{"compound": "NbTa3TiC5", "space_group": "#160", "system": "-1% uniaxial strain along [0001]", "method": "GGA-PBEsol", "unit-cell parameter a [Å]": 3.134, "c [Å]": 37.84, "density [g/cm^3]": 11.51, "mean nearest-neighbour distance [Å]": 2.199, "minimum first-shell distance around Nb [Å]": 2.219, "longest Nb–X distance (X = first-shell neighbor) [Å]": 2.226}
{"compound": "WSTe", "space_group": "#6", "method": "rev-vdW-DF2", "unit-cell parameter a [Å]": 5.766, "cell length b [Å]": 3.347, "c [Å]": 13.62, "density [g/cm^3]": 8.677, "mean nearest-neighbour distance [Å]": 2.523, "lattice parameter β (conventional cell) [degrees]": 90.03}
{"compound": "Fe5BSi2", "space_group": "#140", "method": "GGA-PBE", "unit-cell parameter a [Å]": 8.695, "c [Å]": 4.407}
{"compound": "Gd2LaNi4P4", "space_group": "Immm", "method": "PBE+U", "unit-cell parameter a [Å]": 3.939, "cell length b [Å]": 3.995, "c [Å]": 23.01}
{"compound": "NiLiGeO4", "space_group": "#63", "method": "PBE+U", "unit-cell parameter a [Å]": 5.368, "cell length b [Å]": 8.848, "c [Å]": 6.177}
{"compound": "In3Ga2Al3P8", "space_group": "Cm", "system": "-1.5% biaxial strain in the (001) plane", "method": "r²SCAN", "unit-cell parameter a [Å]": 25.66, "cell length b [Å]": 3.914, "c [Å]": 6.966, "density [g/cm^3]": 3.873, "mean nearest-neighbour distance [Å]": 2.377, "minimum first-shell distance around Al [Å]": 2.329}
{"compound": "alpha-quartz GeO2", "space_group": "#154", "system": "+0.75% uniaxial strain along [1-100]", "method": "GGA-PBEsol", "unit-cell parameter a [Å]": 5.013, "c [Å]": 5.684, "density [g/cm^3]": 4.234, "mean nearest-neighbour distance [Å]": 1.752, "minimum first-shell distance around Ge [Å]": 1.752, "longest Ge–X distance (X = first-shell neighbor) [Å]": 1.758, "measured": "unstrained GeO2 (hexagonal, P3121): density 4.25 g/cm³ (298 K); unstrained GeO2 (quartz, P3121): a = 4.98 Å"}
{"compound": "Ga2PN", "space_group": "#115", "system": "at 2 GPa", "method": "GGA-PBE", "unit-cell parameter a [Å]": 3.546, "c [Å]": 4.988, "density [g/cm^3]": 4.884, "mean nearest-neighbour distance [Å]": 2.114}
{"compound": "HfN", "space_group": "#194", "system": "+3.6% uniaxial strain along [0001]", "method": "GGA-PBEsol", "unit-cell parameter a [Å]": 3.097, "c [Å]": 5.573, "density [g/cm^3]": 13.81, "mean nearest-neighbour distance [Å]": 2.267, "minimum first-shell distance around Hf [Å]": 2.267, "longest Hf–X distance (X = first-shell neighbor) [Å]": 2.267, "measured": "unstrained HfN (Fm-3m): density 14 g/cm³ (theoretical density)"}
{"compound": "B2 AuZn", "space_group": "Pm-3m", "method": "GGA-PBEsol", "unit-cell parameter a [Å]": 3.129, "density [g/cm^3]": 14.22, "mean nearest-neighbour distance [Å]": 2.710, "measured": "a = 3.146 Å (B2 (CsCl type))"}
{"compound": "RuIrCo", "space_group": "P3m1", "system": "at 6 GPa", "method": "GGA-PBEsol", "unit-cell parameter a [Å]": 2.626, "c [Å]": 6.283, "density [g/cm^3]": 15.58, "mean nearest-neighbour distance [Å]": 2.536, "minimum first-shell distance around Co [Å]": 2.517, "longest Co–X distance (X = first-shell neighbor) [Å]": 2.626}
{"compound": "PbV3O7", "space_group": "P21/m", "method": "PBE+U", "unit-cell parameter a [Å]": 6.572, "cell length b [Å]": 3.842, "c [Å]": 10.97, "lattice parameter β (conventional cell) [degrees]": 98.90}
{"compound": "Ni2La2BaO7", "space_group": "#139", "method": "PBE+U", "unit-cell parameter a [Å]": 3.934, "c [Å]": 20.50}
{"compound": "In2NAs", "space_group": "P3m1", "method": "GGA-PBE", "unit-cell parameter a [Å]": 3.929, "c [Å]": 6.663, "density [g/cm^3]": 5.939, "mean nearest-neighbour distance [Å]": 2.322}
{"compound": "SnGe4SSe4", "space_group": "#12", "system": "+1% biaxial strain in the (001) plane", "method": "GGA-PBEsol", "unit-cell parameter a [Å]": 13.24, "cell length b [Å]": 3.991, "c [Å]": 9.648, "density [g/cm^3]": 5.664, "mean nearest-neighbour distance [Å]": 2.739, "minimum first-shell distance around Sn [Å]": 2.877}
{"compound": "PbCdMg2", "space_group": "#25", "system": "-3% biaxial strain in the (100) plane", "method": "GGA-PBE", "unit-cell parameter a [Å]": 3.586, "cell length b [Å]": 5.184, "c [Å]": 5.234, "density [g/cm^3]": 6.286, "mean nearest-neighbour distance [Å]": 3.133, "minimum first-shell distance around Cd [Å]": 3.104}
{"compound": "MoWSe2Te2", "space_group": "#156", "system": "+0.75% biaxial strain in the (0001) plane", "method": "PBE+D3(BJ)", "unit-cell parameter a [Å]": 3.412, "c [Å]": 13.16, "density [g/cm^3]": 8.671, "mean nearest-neighbour distance [Å]": 2.605, "minimum first-shell distance around Mo [Å]": 2.545, "longest Mo–X distance (X = first-shell neighbor) [Å]": 2.715}
{"compound": "Co5Cu", "space_group": "P-6m2", "system": "+1.5% biaxial strain in the (0001) plane", "method": "GGA-PBE", "unit-cell parameter a [Å]": 2.534, "c [Å]": 12.13, "density [g/cm^3]": 8.813, "mean nearest-neighbour distance [Å]": 2.461, "minimum first-shell distance around Co [Å]": 2.438, "longest Co–X distance (X = first-shell neighbor) [Å]": 2.572}
{"compound": "Ca3SiGe5", "space_group": "#146", "system": "-0.8% biaxial strain in the (0001) plane", "method": "GGA-PBE", "unit-cell parameter a [Å]": 6.928, "c [Å]": 15.07, "density [g/cm^3]": 4.068, "mean nearest-neighbour distance [Å]": 2.683, "minimum first-shell distance around Ge [Å]": 2.478, "longest Ge–X distance (X = first-shell neighbor) [Å]": 2.559}
{"compound": "NbPO5", "space_group": "#129", "method": "GGA-PBE", "unit-cell parameter a [Å]": 6.481, "c [Å]": 4.193, "density [g/cm^3]": 3.845, "mean nearest-neighbour distance [Å]": 1.603, "minimum first-shell distance around O [Å]": 1.540, "longest O–X distance (X = first-shell neighbor) [Å]": 1.760}
{"compound": "Na4AgCl5", "space_group": "#71", "method": "GGA-PBEsol", "unit-cell parameter a [Å]": 3.951, "cell length b [Å]": 5.561, "c [Å]": 19.56, "density [g/cm^3]": 2.914, "mean nearest-neighbour distance [Å]": 2.760, "minimum first-shell distance around Cl [Å]": 2.733}
{"compound": "cubic MnZrF6", "space_group": "Fm-3m", "method": "GGA-PBEsol", "unit-cell parameter a [Å]": 8.211, "density [g/cm^3]": 3.121, "mean nearest-neighbour distance [Å]": 2.022, "measured": "a = 8.162 Å (cubic, ordered ReO3 type, X-ray powder diffraction), density 3.177 g/cm³ (cubic, ordered ReO3 type, X-ray density)"}
{"compound": "alpha-quartz SiO2", "space_group": "P3221", "system": "-2.4% uniaxial strain along [0001]", "method": "GGA-PBE", "unit-cell parameter a [Å]": 5.044, "c [Å]": 5.385, "density [g/cm^3]": 2.522, "mean nearest-neighbour distance [Å]": 1.625, "minimum first-shell distance around Si [Å]": 1.625, "longest Si–X distance (X = first-shell neighbor) [Å]": 1.628, "measured": "unstrained SiO2 (low quartz (α-quartz), P3121): a = 4.913 Å; unstrained SiO2 (α-quartz (low quartz), P3121): density 2.65 g/cm³"}
{"compound": "Cs2BaHfS4", "space_group": "P-3m1", "method": "GGA-PBE", "unit-cell parameter a [Å]": 4.090, "c [Å]": 17.18, "density [g/cm^3]": 4.737, "mean nearest-neighbour distance [Å]": 2.986}